DFT results

orthorhombic KLaSn2O6 (space group Amm2), pressurized to 4 GPa | DFT (PBE) | cell volume per atom 13.5 Å^3/atom
trigonal ordered Sn0.5Si4.5C (space group P3), +2% (0001) biaxial strain, out-of-plane dimension fixed | GFN1-xTB (tight binding) | calculated lowest direct band-gap energy E_dir 0.881 eV